Simulation summary

| Compound | Symmetry | Functional | Remark | Formation energy [eV per atom] | experimental value |
|---|---|---|---|---|---|
| AlMgPt2 | P4/mmm, tetragonal | DFT (r2SCAN) | - | -1.03 | - |
| GaPRu2 | P4/mmm, tetragonal | hybrid DFT (HSE06) | doubtful: it includes the strain energy of another functional's geometry | -0.55 | - |
| KSTl | P3m1, trigonal | DFT (r2SCAN) | - | -0.86 | - |
| ordered HgS0.25Se0.5Te0.25 | P-4m2, tetragonal | PET-OMat-S (machine-learned potential) | - | -0.16 | - |
| Li5NCl2 | R-3m | DFT (r2SCAN) | - | -1.30 | - |
| NbWS4 | Amm2 | HSE06+D3(BJ) | doubtful | -1.13 | - |
| CdCl4K2 | C2/m, monoclinic | PET-OMAD-S (machine-learned potential) | - | -1.62 | - |
| Cu2PdSn4 | R-3m, rhombohedral | BEEF-vdW | - | -0.11 | - |
| I6Rb2Se | Fm-3m, cubic | DFT (r2SCAN) | - | -0.94 | - |
| CuGaNiSr | R3m, rhombohedral | BEEF-vdW | - | -0.31 | - |
| AuGa3Ge2Mg3 | P-62m, hexagonal | DFT (LDA) | - | -0.26 | - |
| Na2LiBi | P63/mmc | vdW-DF3-opt1 | - | -0.47 | - |
| barium zirconate | I4/mcm, tetragonal | r2SCAN+D3(BJ)-ATM | - | -3.64 | BaZrO3 (Pm-3m): formation enthalpy = -1779.5 kJ/mol (298 K) |
| PbSn2ZnSe2S2 | Cm | DFT (LDA) | - | -0.52 | - |
| MoN4Ti3 | Pmmm, orthorhombic | PBEsol+SOC | doubtful: it includes the strain energy of another functional's geometry | -1.55 | - |
| TaRuIrCo | Pmmm | SOGGA | - | -0.39 | - |
| TaV5Pd4 | Cmmm | DFT-PBEsol | doubtful: it relaxed to a cell whose proportions differ from the given one's by over 8% | -0.18 | - |
| BeCd2HgS4 | R3m, rhombohedral | DFT-PBEsol | - | -0.54 | - |
| AgCuIn | Cc, monoclinic | DFT-PBEsol | - | 0.01 | - |
| Mg2Cd2Zn2Se3S3 | P1 | DFT (LDA) | - | -0.91 | - |
| ordered Rb0.8Na0.2H | R-3m, rhombohedral | optB88-vdW | - | -0.12 | - |
| ordered Cd0.25Hg0.25Zn0.5Se | P-42m, tetragonal | MACE-MPA-0 (machine-learned potential) | - | -0.56 | - |
| ordered Ga0.25Al0.75As | Pmm2, orthorhombic | hybrid DFT (HSE06) | - | -0.59 | - |
| W2CSi | Pmc21 | r2SCAN+D3(BJ) | - | 0.20 | - |
| Hg2SnGeSb4 | I-4 | DFT (r2SCAN) | - | 0.04 | - |
| Ba4FIN2 | R-3m, rhombohedral | DFT (r2SCAN) | - | -1.64 | - |
| CoP2RuSc | I-4m2, tetragonal | MS1 | - | -0.90 | - |
| CMoNTa | Imm2, orthorhombic | MACE-MPA-0 (machine-learned potential) | - | -0.49 | - |
| Ca3LaSr2 | P4/mmm, tetragonal | hybrid DFT (HSE06) | doubtful: it includes the strain energy of another functional's geometry | 0.07 | - |
| Nb3Ru6In2Ga | Immm | DFT (r2SCAN) | - | -0.44 | - |
| AsLaZr | P4/nmm, tetragonal | MS-PBEl | - | -1.04 | - |
| BaO3Sr2 | Immm, orthorhombic | DFT-PBEsol | - | -2.59 | - |